Compound  Symmetry  Case  Theory  Result
monoclinic SrCaCd2P3 (strontium calcium cadmium phosphide)  Cm, No. 8  -  r²SCAN  hole mass (harmonic mean over directions) 0.381 m_e; energy of mixing from Sr2Cd2P3 and Ca2Cd2P3 in the C2/m structure 7.089 meV/atom
monoclinic ZrVO4 (zirconium vanadium oxide)  P2/c, No. 13  neutral Zr_V defect, cell size N_atoms = 24  r²SCAN  mean outward shift of the defect site's first shell of neighbours 0.104 Å; largest shift of a host atom 0.179 Å
(010) orthorhombic intermetallic BaAg5Ga2 surface  Immm, No. 71  11.3 Å thin film  GGA-PBEsol  surface energy 0.88 J/m2
MgScAu4Al2  R-3m  neutral Al-on-Au antisite (next to 4 Al, 6 Au, 3 Mg and 1 Sc), 32-atom cell  r²SCAN  mean outward shift of the defect site's first shell of neighbours -0.042 Å; largest shift of a host atom 0.255 Å